Calculations on an In atom (neighbours O at 2.06, 2.11, 2.15, 2.22 and 2.25 Å; nearest metal Zn at 3.21 Å) in amorphous In-Ga-Zn oxide (In:Ga:Zn = 3:1:2) (defect-free, quenched sample 5) with HSE06 ΔSCF on r²SCAN geometries (remark: not checked against measurements; a learned potential made the glass) yield an In 3d BE shift vs. mean In BE of the defect-free film of 0.19 eV.

With r²SCAN ΔSCF, we obtain for the metal atom (of those within 4 Å) whose 1s level changes most at interstitial H (charge +1) in amorphous InGaZnO4 (a-InGaZnO4) (remark: not checked against measurements; a learned potential made the glass; without the cell's charged background, about 0.2 eV higher per unit of positive charge; some sites include a lasting rearrangement of the glass) a min. ΔBE(In 3d) (11 In sites, vs. mean In BE of the defect-free film) of -0.20 eV, a ΔBE(In 3d) relative to the In mean in the defect-free film (max of 11 In sites) of 0.62 eV, a mean In 3d binding energy of the 7 sites bound to 5 O minus that of all In atoms in the defect-free film of 0.29 eV and a mean In 3d binding energy of the 4 sites bound to 6 O minus that of all In atoms in the defect-free film of 0.03 eV.

Calculations on an In atom (with a share of the trapped electrons; neighbours O at 2.08, 2.11 and 2.26 Å; nearest metal Ga at 2.65 Å; 3.22 Å from the defect) at interstitial H (charge -1; as a hydroxyl; nearest metals Ga at 2.5 Å, Ga at 2.5 Å, Ga at 2.5 Å, In at 2.5 Å and Ga at 3.1 Å) in amorphous InGaO_x (In/Ga = 1/1) with LAK ΔSCF on r²SCAN geometries (remark: not checked against measurements; a learned potential made the glass; metals trap two of the electrons, and in HSE06 such forms are almost never as stable as charge +1; includes a lasting rearrangement of the glass; without the cell's charged background, about 0.2 eV higher per unit of positive charge) yield an In 3d BE shift vs. mean In BE of the defect-free film of -0.32 eV.

Calculations on an In atom (neighbours O at 2.07, 2.09, 2.16 and 2.39 Å; H at 1.82 Å; nearest metal Zn at 3.03 Å; 1.82 Å from the defect) at interstitial H (charge -1; as H on metal; nearest metals In at 1.8 Å, Ga at 2.3 Å, Ga at 2.7 Å, Zn at 2.8 Å and Zn at 3.0 Å) in In-Ga-Zn oxide (amorphous, 4:2:3 metal atomic ratio) with HSE06 ΔSCF on r²SCAN geometries (remark: not checked against measurements; a learned potential made the glass; usually not the lowest form at this charge; without the cell's charged background, about 0.2 eV higher per unit of positive charge) yield an In 3d BE shift vs. mean In BE of the defect-free film of -0.23 eV.

Calculations on an In atom (neighbours O at 2.08, 2.12, 2.17, 2.17 and 2.18 Å; nearest metal In at 3.24 Å; 2.22 Å from the defect) at an O vacancy (charge +2; the missing O was bonded to 2 In and 1 Ga; nearest metals Ga at 1.9 Å, In at 2.2 Å, In at 2.2 Å, In at 3.4 Å and In at 3.8 Å) in amorphous In-Ga-Zn oxide (In:Ga:Zn = 3:1:1) with r²SCAN ΔSCF (remark: not checked against measurements; a learned potential made the glass; includes a lasting rearrangement of the glass; without the cell's charged background, about 0.2 eV higher per unit of positive charge) yield an In 3d BE shift vs. mean In BE of the defect-free film of 0.16 eV.

With LAK ΔSCF on r²SCAN geometries, we obtain for an In atom (neighbours O at 2.10, 2.21, 2.22, 2.22 and 2.33 Å; H at 1.88 Å; nearest metal Ga at 3.04 Å; 1.88 Å from the defect) at an O vacancy holding two H (charge 0; as two H on metals; the missing O was bonded to 3 In and 1 Ga; nearest metals Ga at 1.9 Å, In at 2.2 Å, In at 2.3 Å, In at 2.5 Å and In at 3.4 Å) in amorphous In-Ga oxide (In:Ga = 2:1) (remark: not checked against measurements; a learned potential made the glass) an In 3d BE shift vs. mean In BE of the defect-free film of 0.42 eV.

Calculations on an In atom (bonded to 5 O at 1.98 to 2.24 Å; 2.9 Å from the defect's centre; 0.2 Å into the amorphous SiO2 from the interface) at an O vacancy with added H (charge +1; 0.4 Å into the amorphous SiO2 from the interface) in a stack of amorphous SiO2/amorphous InGaZnO4 heterostructure with HSE06 ΔSCF (remark: atoms' shifts narrowly missed their lab check; one small model of the interface) yield a change in the same atom's In 3d binding energy on introducing the defect of 0.60 eV.

With r²SCAN ΔSCF on HSE06 geometries, we obtain for an In atom (bonded to 4 P at 2.55 to 2.56 Å; 9.4 Å into the InP from the interface) in a stack of Al2O3/InP(001) stack (In-terminated substrate) (remark: atoms' shifts narrowly missed their lab check; one small model of the interface) an In 3d binding energy shift relative to the average inside the InP layer of 0.00 eV.

Calculations on an In atom (with a share of the trapped electrons; neighbours O at 2.22, 2.23 and 2.45 Å; nearest metal Ga at 2.95 Å; 2.9 Å from the defect) at interstitial H (charge -1; as a hydroxyl; nearest metals Ga at 2.3 Å, In at 2.5 Å, Ga at 2.6 Å, In at 2.8 Å and Ga at 2.9 Å) in In-Ga-Zn oxide (amorphous, 1:2:1 metal atomic ratio) with r²SCAN ΔSCF (remark: not checked against measurements; a learned potential made the glass; it may ionize in a larger cell; metals trap two of the electrons, and in HSE06 such forms are almost never as stable as charge +1; includes a lasting rearrangement of the glass; without the cell's charged background, about 0.2 eV higher per unit of positive charge) yield an In 3d BE shift vs. mean In BE of the defect-free film of -0.90 eV.

With LAK ΔSCF on r²SCAN geometries, we obtain for the metal atom (of those within 4 Å) whose 1s level changes most at an O vacancy (charge +2) in amorphous InZnO_x (In/Zn = 1/2) (remark: not checked against measurements; a learned potential made the glass; without the cell's charged background, about 0.2 eV higher per unit of positive charge; some sites aren't minima in HSE06; some sites include a lasting rearrangement of the glass) an avg. ΔBE(In 3d) (4 In sites, vs. mean In BE of the defect-free film) of 0.38 eV, a min. ΔBE(In 3d) (4 In sites, vs. mean In BE of the defect-free film) of 0.23 eV and a ΔBE(In 3d) relative to the In mean in the defect-free film (max of 4 In sites) of 0.54 eV.

Calculations on an In atom (with a share of the trapped electrons; neighbours O at 2.07, 2.18, 2.29 and 2.46 Å; nearest metal In at 2.87 Å; 3.53 Å from the defect) at interstitial H (charge -1; as a hydroxyl; nearest metals Zn at 2.6 Å, In at 2.8 Å, In at 2.9 Å, In at 3.1 Å and In at 3.1 Å) in In-Ga-Zn oxide (amorphous, 5:1:3 metal atomic ratio) with r²SCAN ΔSCF (remark: not checked against measurements; a learned potential made the glass; metals trap two of the electrons, and in HSE06 such forms are almost never as stable as charge +1; includes a lasting rearrangement of the glass; without the cell's charged background, about 0.2 eV higher per unit of positive charge) yield an In 3d BE shift vs. mean In BE of the defect-free film of -0.11 eV.

Calculations on an In atom (with a share of the trapped electrons; neighbours O at 2.08, 2.18, 2.20 and 2.32 Å; nearest metal Zn at 3.10 Å; 3.29 Å from the defect) at an O vacancy holding one H (charge -1; as H on metal; the missing O was bonded to 4 Zn; nearest metals Zn at 1.9 Å, Zn at 2.1 Å, Zn at 2.1 Å, Zn at 2.8 Å and Zn at 3.0 Å) in In-Ga-Zn oxide (amorphous, 1:1:4 metal atomic ratio) with HSE06 ΔSCF on r²SCAN geometries (remark: not checked against measurements; a learned potential made the glass; it may ionize in a larger cell; metals trap two of the electrons, and in HSE06 such forms are almost never as stable as charge +1; without the cell's charged background, about 0.2 eV higher per unit of positive charge) yield an In 3d BE shift vs. mean In BE of the defect-free film of -0.58 eV.

Calculations on an In atom (with a share of the trapped electrons; neighbours O at 2.07, 2.19, 2.24 and 2.34 Å; nearest metal In at 2.98 Å; 3.42 Å from the defect) at an O vacancy holding one H (charge -1; as H on metal; the missing O was bonded to 2 In and 1 Zn; nearest metals Zn at 1.8 Å, In at 2.1 Å, In at 2.3 Å, In at 3.3 Å and In at 3.4 Å) in In-Ga-Zn oxide (amorphous, 2:1:3 metal atomic ratio) with HSE06 ΔSCF on r²SCAN geometries (remark: not checked against measurements; a learned potential made the glass; metals trap two of the electrons, and in HSE06 such forms are almost never as stable as charge +1; includes a lasting rearrangement of the glass; without the cell's charged background, about 0.2 eV higher per unit of positive charge) yield an In 3d BE shift vs. mean In BE of the defect-free film of -0.37 eV.

With LAK ΔSCF on r²SCAN geometries, we obtain for an In atom (with a share of the trapped electrons; neighbours O at 2.11, 2.20, 2.28 and 2.28 Å; nearest metal In at 2.91 Å; 2.24 Å from the defect) at an O vacancy (charge 0; the missing O was bonded to 4 In; nearest metals In at 1.9 Å, In at 2.2 Å, In at 2.6 Å, In at 2.7 Å and Zn at 3.2 Å) in In-Ga-Zn oxide (amorphous, 2:1:1 metal atomic ratio) (remark: not checked against measurements; a learned potential made the glass) an In 3d BE shift vs. mean In BE of the defect-free film of -0.64 eV.

Calculations on an In atom (with a share of the trapped electrons; neighbours O at 2.05, 2.10, 2.24 and 2.38 Å; nearest metal In at 2.89 Å; 2.71 Å from the defect) at interstitial H (charge -1; as a hydroxyl; nearest metals In at 2.7 Å, In at 2.7 Å, In at 2.8 Å, In at 3.0 Å and In at 3.1 Å) in amorphous In2O3 (a-In2O3) with LAK ΔSCF on r²SCAN geometries (remark: not checked against measurements; a learned potential made the glass; it may ionize in a larger cell; metals trap two of the electrons, and in HSE06 such forms are almost never as stable as charge +1; without the cell's charged background, about 0.2 eV higher per unit of positive charge) yield an In 3d BE shift vs. mean In BE of the defect-free film of -0.34 eV.

Calculations on a metal with a share of the trapped electrons at interstitial H (charge -1; with two electrons trapped on metals) in amorphous InZnO_x (In/Zn = 1/5) with LAK ΔSCF on r²SCAN geometries (remark: not checked against measurements; a learned potential made the glass; without the cell's charged background, about 0.2 eV higher per unit of positive charge; most sites may ionize in a larger cell; some sites include a lasting rearrangement of the glass; most sites are probably less stable than at charge +1) yield an avg. ΔBE(In 3d) (5 In sites, vs. mean In BE of the defect-free film) of -0.55 eV, a min. ΔBE(In 3d) (5 In sites, vs. mean In BE of the defect-free film) of -0.86 eV, a ΔBE(In 3d) relative to the In mean in the defect-free film (max of 5 In sites) of -0.26 eV, an avg. ΔBE(Zn 2p) (10 Zn sites, vs. mean Zn BE of the defect-free film) of -0.15 eV, a min. ΔBE(Zn 2p) (10 Zn sites, vs. mean Zn BE of the defect-free film) of -0.59 eV and a ΔBE(Zn 2p) relative to the Zn mean in the defect-free film (max of 10 Zn sites) of 0.52 eV.